First-principles data

Compound & Space group & Case & Theory & Remark & Result & measured \\
\hline
ZnCd$_3$S$_3$Te & #160 & - & WC & doubtful: it includes the strain energy of another functional's geometry & formation enthalpy -0.56 eV atom⁻¹ & - \\
BaSrSn2N4 & I-4 & +0.5% uniaxial strain along [110] & DFT (PBEsol) & - & softest optical mode frequency at q = 0 (negative if unstable) 105.3 1/cm & - \\
Sn$_3$PbSe$_2$S$_2$ & #65 & - & SOGGA11 & - & elastic-constant Debye temperature T$_D$ 246.4 K & - \\
BiAuS$_2$ & #166 & +1.5% equibiaxial strain in (0001) & DFT-LDA & without LO-TO splitting & top zone-centre optical mode 404 1/cm & - \\
GaYCO & #166 & -3% [1$\bar{1}$00] uniaxial strain & DFT (PBEsol) & - & strain energy 10.56 meV/atom; stress along the uniaxial loading direction (positive for tension) -8.425 GPa & - \\
CuSn2GaO4 & C2/m & +1% uniaxial strain along [001] & PBEsol+U & - & computed smallest direct gap 1.498 eV & - \\
BaSrTiTe4 & P21/m & - & AM05 & doubtful: it includes the strain energy of another functional's geometry & formation enthalpy -1.20 eV atom⁻¹ & - \\
CrB-type YGe & - & - & r2SCAN meta-GGA & - & crystal density 5.901 g/cm3; mean distance to the closest neighbouring atom 2.828 Å; avg. distance from Ge to its 9 NNs 2.962 Å & - \\
γ-Mg$_2$SiO$_4$ & - & +1.5% [111] uniaxial strain & r2SCAN meta-GGA & - & lattice parameter a 8.076 Å; crystal density 3.549 g/cm3; mean distance to the closest neighbouring atom 1.781 Å; shortest Si nearest-neighbour distance 1.667 Å; maximum distance from Si to its first-shell neighbors 1.671 Å; mean transverse strain ε$_{trans}$ -0.300 % & unstrained Mg2SiO4 (ringwoodite, Fd-3m): density = 3.563 g/cm³; unstrained Mg2SiO4 (γ, spinel type (ringwoodite), Fd-3m): a = 8.065 Å (single crystal) \\
GaAsTe$_2$ & #166 & - & DFT-LDA & - & reflectivity R(λ = 589 nm) 83.82 %; index of refraction at 589 nm 1.989; 589 nm extinction coefficient 6.344; index of refraction at 193 nm 1.815; 193 nm extinction coefficient 1.750 & - \\
cubic perovskite TaRbO$_3$ & - & - & DFT (PBEsol) & doubtful: two programs disagree under PBEsol & softest optical mode frequency at q = 0 (negative if unstable) -74.56 1/cm & - \\
Cd3SeTe2 & Pmm2 & - & Stillinger-Weber (force field) & - & average volume per atom 31.8 Å^3/atom & - \\
PbSn$_3$Si$_2$ & #44 & - & PET-OMAD-S (machine-learned potential) & - & softest optical mode frequency at q = 0 (negative if unstable) 34.08 1/cm & - \\
Sc$_3$MgN & #221 & - & r2SCAN meta-GGA & - & formation enthalpy -0.92 eV atom⁻¹ & - \\
Ru3As2P10 & P1 & - & r2SCAN+D3(BJ)-ATM & - & formation enthalpy -0.49 eV atom⁻¹ & - \\
RuRb$_2$O$_2$Cl$_4$ & #139 & - & TASK & - & hole effective mass (harmonic mean over directions) 3.285 mₑ & - \\
C$_5$P$_4$ & #161 & at a pressure of 0.5 GPa & rVV10 & without LO-TO splitting & top zone-centre optical mode 1494 1/cm & - \\
AlYO$_3$ perovskite & - & +2.4% [100] uniaxial strain & DFT (PBEsol) & - & computed band gap 5.60 eV & - \\
CoPt3 & Pm-3m & +3% biaxial strain in the (001) plane, other dimensions held & MEAM (force field) & - & softest optical mode frequency at q = 0 (negative if unstable) 103.4 1/cm & - \\
Zn$_2$Ti$_3$Hf & #164 & - & PBEsol+SOC & doubtful & net magnetization 0.15 Bohr magnetons per atom & - \\
MgTi & Cmme & - & r2SCAN meta-GGA & - & computed band gap 0.00 eV & - \\
IrNaS$_2$ & #160 & - & DFT (PBEsol) & - & hole effective mass (harmonic mean over directions) 0.970 mₑ; arithmetic mean of the Voigt and Reuss shear moduli 28.04 GPa; modulus of elasticity (Hill average) 75.02 GPa; C11 173.9 GPa; C12 61.26 GPa & - \\
NiCo$_2$PtGe$_2$ & #25 & - & MACE-MPA-0 (machine-learned potential) & - & maximum phonon frequency at Γ (simulation cell) 309.4 1/cm; enthalpy of mixing ΔH$_{mix}$ from the P4mm end members PtNi$_3$Ge$_2$ and PtCo$_3$Ge$_2$ 2.993 meV/atom & - \\
GaPS2Se2 & C2 & - & DD-RSH-CAM & - & computed band gap 3.27 eV & - \\